Calculated properties

amorphous In-Zn oxide (In:Zn = 1:5), Zn atom (bonded to 4 O; 1.67 Å from the defect) at an O vacancy (charge 0; the missing O was bonded to 1 In and 3 Zn; nearest metals Zn at 1.7 Å, Zn at 1.9 Å, Zn at 2.0 Å, In at 2.6 Å and Zn at 3.1 Å) / r2SCAN (remark: not checked against measurements; a learned potential made the glass; it may ionize in a larger cell; with the core hole its sign may differ) / Zn 1s XPS binding energy shift (initial-state approximation) referenced to the mean of all Zn sites in the defect-free film 0.36 eV / initial-state chemical shift of the Zn 1s XPS binding energy from the same atom's defect-free value 0.29 eV
Si2CN4 (Aea2), Be on C's site / r²SCAN with HSE06 band edges (remark: the host's gap may be too narrow) / (-/0) acceptor level above the valence band 2.16 eV / (-/0) acceptor level below the conduction band 3.61 eV / (2-/-) double acceptor level above the valence band 3.14 eV / (2-/-) double acceptor level below the conduction band 2.63 eV
diamond (Fd-3m structure) in which antimony substitutes for 3.12% of the carbon atoms (5.5×10²¹ impurities per cubic centimeter), non-SOC calculation, ordered array of neutral impurities, host at its undoped r2SCAN lattice constants / r2SCAN (remark: not checked against measurements) / Fermi level relative to the conduction band minimum in the rigid-band model of the undoped host with the same number of electrons 0.642 eV / Fermi-level density of states N(E_F) for the same number of electrons in rigid host bands 1.5e+22 per eV per cm³
In2O3 (Ia-3) with As on 3.12% of the In sites (9.5×10²⁰ cm⁻³), periodic array of neutral dopants, site beside 6 O, at the undoped r2SCAN lattice, site symmetry 1, no spin-orbit coupling / HSE06 on r²SCAN geometries (remark: not checked against measurements; another form is close in energy, and other methods may prefer it) / v_doped/v_undoped (conduction band velocity, supercell folding corrected, at the filling level for one electron per dopant) 0.94 / retained spectral weight (unfolded conduction band, at the level for 1 electron/dopant) 88 % / As-projected weight of the conduction band at the E_F expected for one electron per dopant 1.6 % / projection of the pristine host conduction band onto the atom the dopant replaces, at the Fermi energy assuming one electron per dopant 1.6 %
reaction of SiH3N(CH3)2 with CH3CH2OH to form SiH3OCH2CH3 and HN(CH3)2 in the gas phase / ωB97X-D3(BJ) / length of the reacting Si–N bond in the first reactant 1.72 Å / Mayer bond index for the Si-N bond that reacts in the first reactant 1.11 / q(Si) (Hirshfeld, reactant 1) 0.34 e / r(H-O) for the reacting bond of reactant 2 0.96 Å / BO_Mayer(H–O) of the reacting bond in reactant 2 0.98
HfO2 + 6.25 at.% La + 6.25 at.% Nb (cation basis), orthorhombic Pbca, antipolar, lattice-matched to the polar phase's (001) plane under +2% biaxial strain, own minimum-energy orientation, cation disorder from a single Hf28La2Nb2O64 SQS / HSE06 on r²SCAN+rVV10 geometries (remark: not checked against measurements) / top of the occupied states relative to that of the polar orthorhombic Pca2_1 film, anion-aligned 0.07 eV / conduction band minimum relative to that of the polar Pca21 film (aligned at the anions) -0.17 eV
amorphous In-Ga-O with In:Ga = 2:1, Ga atom (bonded to 6 O; to 5 O without the defect; 3.41 Å from the defect) at an O vacancy (charge +2; the missing O was bonded to 2 In and 1 Ga; nearest metals Ga at 2.0 Å, In at 2.2 Å, In at 2.6 Å, In at 3.0 Å and Ga at 3.4 Å) / r2SCAN (remark: not checked against measurements; a learned potential made the glass; without the cell's charged background, about 0.2 eV higher per unit of positive charge; with the core hole its sign may differ) / Ga 1s XPS binding energy shift (initial-state approximation) referenced to the mean of all Ga sites in the defect-free film -0.06 eV / initial-state chemical shift of the Ga 1s XPS binding energy from the same atom's defect-free value -0.05 eV
amorphous In-Ga-Zn oxide (In:Ga:Zn = 2:1:3), H atom (of a hydroxyl; nearest O at 0.987 and 1.84 Å; its O has Ga at 2.02 Å (which has 6 O), Zn at 2.08 Å (4 O)) at interstitial H (charge +1; as a hydroxyl; nearest metals Zn at 2.3 Å, Ga at 2.5 Å, Ga at 2.6 Å, In at 2.6 Å and In at 2.9 Å) / HSE06 on r²SCAN geometries (remark: such values missed their lab check, which had only other elements; a learned potential made the glass) / ²H quadrupole coupling C_Q (eQV_zz/h) 0.227 MHz / asymmetry η_Q of the quadrupole coupling tensor 0.03
amorphous Ga-Zn oxide (Ga:Zn = 1:1), O atom (bonded to 3 Ga; 2.76 Å from the defect) at an O vacancy (charge 0; the missing O was bonded to 1 Ga and 2 Zn; nearest metals Ga at 1.4 Å, Zn at 1.5 Å, Zn at 1.8 Å, Ga at 3.3 Å and Ga at 3.4 Å) / LAK on r²SCAN geometries (remark: such values missed their lab check; a learned potential made the glass) / ¹⁷O quadrupolar coupling constant C_Q 4.63 MHz
Nb4N3 (I4/mmm), neutral Nb vacancy, energetically preferred site on the Nb sublattice, atom removed to a reservoir of elemental niobium / r²SCAN+rVV10 on rescaled r²SCAN geometries (remark: not checked against measurements) / E_form 1.87 eV
initially bare (100) surface of ZrN after replacing 4.8 N per nm² with 3 Cl each, reaction N(surface) + 3 HCl(g) → 3 Cl(surface) + NH3(g), periodic surface cell, 0.84 nm² in area / RPBE//r²SCAN+rVV10 (remark: not checked against measurements; a rebuilt layer, which a real surface needn't reach) / mean energy change of the reaction on going from zero to this coverage -2.00 eV / coverage-averaged reaction energy, 2.4 nm⁻² → this coverage -1.01 eV
inverse spinel Zn2SnO4 (P4122), Gd dopant on a Sn site / DD-RSH-CAM (remark: the carriers may be the host's own; a charge may not be stable; this method missed its lab check) / q_max (stable charge states) 1 e
clean bixbyite Sc2O3(111), reaction Sc* + H(Me2amd)(g) → Sc(Me2amd)* + H* (on O) (Me2amd = N,N'-dimethylacetamidinate) at a top Sc atom (originally bonded to 5 O), periodic surface cell, 1.67 nm² in area / rev-vdW-DF2//r²SCAN+rVV10 (remark: not checked against measurements; a state may be metastable) / ΔE_rxn for the ligand-uptake step -1.48 eV
the reaction NiCl2* → NiCl* + Cl* on Si-terminated NiSi2(111) precovered with 7.8 H per nm², 1.15 nm² cell / harmonic transition-state theory on rev-vdW-DF2 (remark: this method missed its lab check on clean surfaces' barriers; an adsorbed state may be short-lived; the layer rearranges into a higher form than its reference, and a lower one may exist) / 300 °C reverse rate constant per site at unit coverages, log10(k/s⁻¹) 5.6
hydrogen interstitial in a-SnO2, 156-atom supercell, sample 4 / HISS + transition-state theory with r²SCAN prefactors (remark: a learned potential made the glass; the activation energy is too high, to judge by measurements on In-Ga-Zn oxides) / log10 of the defect diffusion coefficient in cm²/s for charge state +1 at 100 °C -17.7 / log10 of the defect diffusion coefficient in cm²/s for charge state +1 at 200 °C -14.4 / log10 of the defect diffusion coefficient in cm²/s for charge state +1 at 300 °C -12.3 / log10 of the defect diffusion coefficient in cm²/s for charge state +1 at 400 °C -10.9
bare, unpassivated (0001) surface of the α polymorph of Al2O3, surface Al atom (bonded to 3 O, and to N of the adsorbate; 0.3 Å above the adsorbate-free surface's top heavy atom; one of 2 alike) beside intact adsorbed Ta(NtBu)(NEt2)3, surface coverage 0.73 nm⁻² / HSE06 ΔSCF on r²SCAN+rVV10 geometries (remark: its lab check passed, but had no case like this; partly dissociated, with a bond stretched by over 18%) / Al 2p3/2 relative binding energy (substrate line set to zero) -0.99 eV
amorphous multicomponent oxide with In, Ga and Zn cations in a mole ratio of 2:1:1, O atom (bonded to 1 Ga and 2 Zn; to 2 Ga and 2 Zn without the defect; 2.58 Å from the defect) at an O vacancy (charge +2; the missing O was bonded to 1 In, 2 Ga and 1 Zn; nearest metals In at 1.9 Å, Ga at 2.2 Å, Zn at 2.2 Å, Ga at 2.3 Å and Zn at 2.9 Å) / HSE06 on r²SCAN geometries (remark: such values missed their lab check; a learned potential made the glass) / ¹⁷O quadrupolar coupling constant C_Q 2.81 MHz
amorphous multicomponent oxide with In, Ga and Zn cations in a mole ratio of 4:1:1, O atom (bonded to 3 In; 2.83 Å from the defect) at an O vacancy holding one H (charge -1; as H on metal; the missing O was bonded to 4 In; nearest metals In at 1.9 Å, In at 1.9 Å, In at 2.2 Å, In at 2.7 Å and In at 3.9 Å) / HSE06 on r²SCAN geometries (remark: such values missed their lab check; a learned potential made the glass; it may ionize in a larger cell; metals trap two of the electrons, and in HSE06 such forms are almost never as stable as charge +1) / ¹⁷O quadrupolar coupling constant C_Q 5.48 MHz
a-SiC:H (42 at.% H, Si40C44H60), reaction Si-CH3 + CH3OH → Si-OCH3 + CH4 of one molecule with one Si-CH3 bond, at the bond giving the lowest saddle point located / rev-vdW-DF2 on r²SCAN+rVV10 geometries (remark: barely checked against measurements; the glass is a bond-switching model; probably about 0.2 eV too low, to judge by coupled cluster on molecules) / barrier height from the molecule's lowest-energy configuration adjacent to the bond 1.39 eV
clean InAs(110) surface, N atom (in NH2; bonded to 2 H, and to In of the surface) of the adsorbed product of the step NH3 → NH2* + H* (NH3 dissociates at a bond to H), surface coverage 0.64 nm⁻² / PBEsol ΔSCF on r²SCAN+rVV10 geometries (remark: its lab check passed, but had no case like this; the product may have lower forms) / binding energy E_b of the nitrogen 1s level with respect to the vacuum level of the surface without adsorbates (calibrated to one measured line) 401.53 eV
fluorine-on-oxygen substitutional defect in InGaZnO4 (amorphous, 3 K/ps cooling), O site with d(O–Zn) = 1.97 Å and d(O–In) = 2.10, 2.27, 2.45 Å in the defect-free cell / DD-PBE0 (remark: a learned potential made the glass; not checked against measurements; one site in one model) / Fermi level, counted upwards from the conduction band minimum, at which the ion takes two electrons and parts into a neutral O vacancy and a distant ion (charge +1) 0.37 eV
adsorbate-free Mo(110) surface, ordered monolayer of the phosphonic acid C7H9O3P (R-PO(OH)2 → RPO3H* + ½ H2, R = benzyl) / r²SCAN+rVV10 on rev-vdW-DF2 geometries (remark: not checked against measurements; a small difference, which magnifies errors) / differential reaction energy per molecule from 3.58 to 4.09 molecules/nm² (negative = favorable) -4.2 eV / differential reaction energy per molecule from 4.09 to 4.77 molecules/nm² (negative = favorable) -2.0 eV
substitutional Rh at the Al site 2.5 Å below the Al/Sc-terminated Al3Sc(111) surface / rev-vdW-DF2 / Δz of Rh from the topmost clean-surface atoms (positive outward) -2.53 Å / off-centre displacement of the rhodium atom 0.09 Å / minimum Rh–Al interatomic distance 2.78 Å / minimum Rh–Sc interatomic distance 2.86 Å / Bader effective charge of Rh -2.01 e / max. host atom displacement 0.16 Å
antipolar Pbca-Hf0.5Zr0.5O2 with 3.12% of the host cations replaced by barium and 1.56% of the oxygen sites left vacant to compensate, lattice-matched to the polar phase's (001) plane under +3% biaxial strain, own minimum-energy orientation, cation disorder from a single Zr16Hf15BaO63 SQS / PBEsol (remark: not checked against measurements) / minimum pseudocubic lattice parameter 4.901 Å / median of the three pseudocubic lattice parameters 5.188 Å / longest cell edge in the pseudocubic setting 5.420 Å
layered hexagonal (held flat) AlN with Zr on 6.25% of the cation sites and compensating vacancies on 2.08% of the cation sites, clamped to the wurtzite phase's (0001) plane at -1% biaxial strain, one quasi-random Al44Zr3N48 cell / r²SCAN+rVV10 / mean Bader charge on Al atoms 2.52 e / mean Bader charge on Zr atoms 2.31 e / mean Bader charge on N atoms -2.46 e
wurtzite ZnO (P63mc), Tc on Zn's site, charge +2, spin 1/2, about Cs symmetry / HSE06 (remark: the ground state is unsure) / total oxygen spin population 0.16 electrons / total technetium spin population 0.82 electrons / total zinc spin population 0.02 electrons
ferroelectric orthorhombic HfO2, complex formed by a Sc dopant on a Hf site and a Sr dopant on a Hf site, most stable configuration of each charge state / r2SCAN (remark: the pair may not be bound; its two charges lie on unlike sites or axes; not checked against measurements) / (3-/-) transition level above the valence band 0.79 eV / pressure coefficient of the (-1/-3) transition level relative to the valence band maximum 9 meV/GPa / shift per unit pressure of the (-1/-3) trap depth measured from the conduction band edge, E_C − E_T 2 meV/GPa
4H-SiC (P63mc), Cl on C's site next to vanadium (V, which isn't a vacancy) on Si's site, on the quasi-cubic site of C and the quasi-cubic site of Si, net spin 2 μB at charge +2 and 3 μB at charge +1 / HSE06 (remark: the spin is unsure; from an extrapolated curve; such barriers missed their lab check, and real ones can be far lower) / E_b,p (classical, CC diagram, q = +1 before capture) 1.30 eV
the aqueous cleavage of the W-O bond of WO2(OH)-OWO2OH (a cluster model of WO3) by HF2⁻, 3 further explicit waters, etchant at 1 mol/L, a path on which the metal first binds the new group / PBE0-D3(BJ)/SMD//B3LYP-D4 (remark: this method missed its lab check; includes the metal's uptake of water; the metal may hold too few waters; forms with a further bridge, which can be much lower, were left out) / ΔG_RC relative to isolated reactants (T = 25 °C) -42.1 kJ/mol / G_rel of the 1st intermediate (intact bond, new metal-bound group other than H2O, T = 25 °C, referenced to separated reactants) -58.7 kJ/mol / G(TS2) − G(separated reactants) for the W–F bond-forming and H-transfer step at 25 °C -36.8 kJ/mol / Gibbs energy of the 2nd intermediate with respect to the infinitely separated reactants at 25 °C (bond retained, new group other than water coordinated to the metal) -83.4 kJ/mol / free energy at 25 °C of the third activated complex (cleavage of the W-O bond) with the separated reactants taken as zero -33.7 kJ/mol
amorphous multicomponent oxide with In, Ga and Zn cations in a mole ratio of 1:3:6, Zn atom (bonded to 4 O; 2.82 Å from the defect) at interstitial H (charge -1; as H on metal; nearest metals Zn at 1.6 Å, Zn at 1.7 Å, Zn at 2.8 Å, Zn at 2.8 Å and Ga at 2.9 Å) / r2SCAN (remark: such values missed their lab check; a learned potential made the glass; usually not the lowest form at this charge; includes a lasting rearrangement of the glass) / ⁶⁷Zn C_Q 25.8 MHz / asymmetry η_Q of the quadrupole coupling tensor 0.77
amorphous In-Ga-O with In:Ga = 1:1, O atom (bonded to 3 In and 1 Ga; 2.77 Å from the defect) at interstitial H (charge -1; as a hydroxyl; nearest metals Ga at 2.4 Å, In at 2.7 Å, In at 2.8 Å, Ga at 3.0 Å and Ga at 3.1 Å) / HSE06 on r²SCAN geometries (remark: such values missed their lab check; a learned potential made the glass; it may ionize in a larger cell; metals trap two of the electrons, and in HSE06 such forms are almost never as stable as charge +1) / ¹⁷O quadrupolar coupling constant C_Q -1.44 MHz
the aqueous oxidation of the Si-H bond of SiH(SiH3)2-H (a cluster model of silicon) by HO2⁻, no further explicit waters, etchant at 1 mol/L, multistep oxidation / ωB97M-V/SMD//B3LYP-D4 (remark: this method missed its lab check; probably too high, as this functional overestimates saddles with a long O-O bond; with so few waters the barrier may be far off) / in vacuo electronic energy contribution to the free energy of activation at 25 °C 78.8 kJ/mol / continuum solvation contribution to the Gibbs energy of activation at 25 °C -5.6 kJ/mol / zero-point energy contribution to the Gibbs free energy of activation at 25 °C -7.9 kJ/mol / thermal enthalpy term in the activation free energy at 25 °C 0.1 kJ/mol / entropic contribution (−TΔS‡) to the Gibbs free energy of activation at 25 °C -1.5 kJ/mol